First-principles data

Formula  Symmetry  System  Functional  Remark  Result  observed
TaNbCN  Pmm2, No. 25  +2% [010] uniaxial strain  PET-OMat-S (machine-learned potential)  -  volume 11.5 Å³/atom  -
VMoN2  P-3m1, No. 164  +3% biaxial strain in (0001), no Poisson relaxation  DFT (LDA)  -  density of states within about 0.2 eV of the Fermi level 0.506 states/eV per atom; mean Fermi velocity 4.561 10⁵ m/s  -
ordered KCl0.5Br0.5  P4/mmm, No. 123  under 4.5 GPa  DFT-PBE  -  change in volume -17.45 %  -
Ca6MgTl  R-3m, No. 166  -  SevenNet-l3i5 (machine-learned potential)  without LO-TO splitting  highest zone-center phonon frequency 160 cm-1  -
tetrarooseveltite (bismuth(III) arsenate)  -  -  DFT-PBEsol  -  density 7.607 g/cm³; mean distance to the nearest neighbour 1.839 Å; lattice constant a 5.107 Å; lattice constant c 11.65 Å; mean distance from the Bi site to its 8 nearest neighbours 2.450 Å  density 7.64 g/cm³ (tetrarooseveltite, scheelite type, from X-ray cell), a = 5.08, c = 11.7 Å (tetragonal)
Hf2ZrSe6  P-31m  at 6 GPa  r²SCAN+rVV10  -  volume 22.5 Å³/atom  -
ordered Hf0.25Ti0.75Si0.5Ge0.5  Pm, No. 6  -1.2% [100] uniaxial strain  DFT-PBE  -  lattice constant a 5.084 Å; lattice constant b 3.746 Å; lattice constant c 6.749 Å; density 6.764 g/cm³; mean distance to the nearest neighbour 2.552 Å; shortest distance from Ti to its first shell of neighbours 2.563 Å  -
SrMgTi2O6  Fm-3m, No. 225  -  DFT-PBEsol  -  shear modulus (Hill average) 106.4 GPa; Young's modulus (Hill average) 269.0 GPa; elastic constant C11 356.9 GPa; elastic constant C12 106.8 GPa; elastic constant C44 95.50 GPa  -
ordered CsTlI1.5Cl1.5  R3m, No. 160  (0001) in-plane biaxial strain of -0.5%  DFT-PBEsol  -  volume 39.7 Å³/atom  -
Li4SnSiAs4  Amm2  -  PBE+D3(BJ)  -  volume 20.0 Å³/atom  -
Ga2AlAsSb2  P3m1, No. 156  -  DFT (LDA)  -  volume 26.2 Å³/atom  -
ScIn2GaO6  R3  -  AM05  -  hole mass (harmonic mean over directions) 1.997 m_e  -
ordered Sn0.5Ge0.5Pb7  Amm2, No. 38  -  DFT-r2SCAN  -  density of states within about 0.4 eV of the Fermi level 0.283 states/eV per atom  -
cubic perovskite SrNbO3  -  -3% [001] uniaxial strain  DFT-PBEsol  -  density 5.953 g/cm³; mean distance to the nearest neighbour 2.150 Å; shortest distance from Sr to its first shell of neighbours 2.808 Å; longest distance from Sr to its first shell of neighbours 2.860 Å; mean transverse strain 0.647 %  -
HfSO4  -  2D sheet  HSE06@PBE  doubtful: the step to a band edge, which was taken from another method's bands, may not hold here  electron affinity 4.49 eV  -
PbZnS2  P-6m2  -  PW91  -  density of states within about 0.2 eV of the Fermi level 0.127 states/eV per atom  -
Mo2SeTe3  -  sheet, +1% uniaxial strain in its plane, at right angles to a shortest lattice vector, other dimensions held  DFT-PBEsol  doubtful  electron affinity 3.70 eV  -
ordered HfSn0.5Si0.5O4  I-4m2, No. 119  -  DFT-PBEsol  -  volume 11.9 Å³/atom  -
cubic titanium(IV) sulfide  Fd-3m, No. 227  -  GFN1-xTB (tight binding)  -  Poisson's ratio (Hill average) 0.246; longitudinal speed of sound in a polycrystal 4.089 km/s; transverse speed of sound in a polycrystal 2.373 km/s; elastic Debye temperature 294.9 K  TiS2 (P-3m1): Debye temperature 234 K (calorimetric, from T^3 term below 7 K, low-temperature heat capacity)
Li6SiMoO8  Pm, No. 6  +3% biaxial strain in (001), no Poisson relaxation  DFT-PBE  -  mean distance to the nearest neighbour 1.807 Å; shortest distance from Si to its first shell of neighbours 1.665 Å; longest distance from Si to its first shell of neighbours 1.676 Å  -
HfPtS2Se2  P2/m  -  MACE-MPA-0+D3(BJ) (machine-learned potential)  -  bulk modulus 40 GPa  -
NbSiO4  Cmmm, No. 65  -  r²SCAN+D3(BJ)-ATM  -  density of states within about 0.2 eV of the Fermi level 0.188 states/eV per atom; shear modulus (Hill average) 171.3 GPa; Young's modulus (Hill average) 430.4 GPa  -
Bi2FeAlO6  C2/m, No. 12  under 8 GPa  DFT-PBE  doubtful  largest spin moment on one atom 1.578 μB  -
HfMoCN  P3m1, No. 156  -  MACE-MPA-0 (machine-learned potential)  -  elastic constant C44 85.56 GPa; Poisson's ratio (Hill average) 0.304; longitudinal speed of sound in a polycrystal 6.052 km/s; transverse speed of sound in a polycrystal 3.211 km/s; elastic Debye temperature 473.8 K  -